Calculations on the neutral vanadium self-interstitial in Ta3NbV2C3 (Cm, monoclinic) (27-atom supercell, referenced to the pure elements) with PBEsol yield a ΔE_f of 4.09 eV. With HSE06, we obtain for the point defect Mg_Li (next to 4 Li and 4 Si) in Li2ZnSi (F-43m, cubic) (1-in-16 replacement) a computed gap between the highest occupied and lowest unoccupied levels of 0.000 eV.